First-principles data

When interstitial Na in LaNb7O12 (space group P21/c) is calculated with the study of a defect (r2SCAN, against HSE06's band edges, with one trapped carrier's self-interaction removed), the formation energy of the defect with the Fermi level at mid-gap, under growth conditions that favour it is 1.55 eV and the midgap interstitial formation energy E_form relative to the elemental phase is 0.18 eV.
We ran r2SCAN+rVV10 on BaSnAs2 (space group I4/mcm, #140) and found that its shear modulus G is 29 GPa and its elastic modulus (E) is 72 GPa.
We ran DFT (r2SCAN) on ScPd7Ge2 (space group I4/mmm) and found that its formation energy from the elements is -0.65 eV/atom.
We ran r2SCAN+rVV10 on the (11-20) surface of wurtsalt ZnZrN2 (space group P3m1, #156) (remark: a learned potential puts a cut that couldn't be used 0.16 J/m² lower) and found that its EA (semi-local DFT) is 1.84 eV and its ionization energy (IE) calculated with a semilocal XC functional is 4.36 eV.
We ran DFT (r2SCAN) on LuCuGa2 (space group Cmcm) and found that its atomic volume is 16.8 Å3/atom.
When the (130) surface of KMnPO4·H2O (space group Pmn2_1, #31) is calculated with r2SCAN+U+rVV10, the specific surface energy is 0.60 J/m².
We ran r2SCAN+rVV10 on Ag2HgSiSe2S2 (space group C2, #5) and found that its formation energy from the elements is -0.35 eV/atom.
When Sc4SeS3 (space group Cmmm, #65) is calculated with r2SCAN+rVV10, the net magnetic moment μ is 0.00 Bohr magnetons per atom.